Calculated properties

At the LAK on r²SCAN geometries level, an O atom (bonded to 1 Ga and 2 Zn; 3.39 Å from the defect) at interstitial H (charge -1; as a hydroxyl; nearest metals In at 2.5 Å, Ga at 2.5 Å, Ga at 2.6 Å, Zn at 2.6 Å and In at 3.1 Å) in a-InGaZnO₄ at a low density of 5.53 g/cm³ (remark: such values missed their lab check; a learned potential made the glass; metals trap two of the electrons, and in HSE06 such forms are almost never as stable as charge +1; includes a lasting rearrangement of the glass) shows a quadrupole coupling C_Q of ¹⁷O of 5.74 MHz.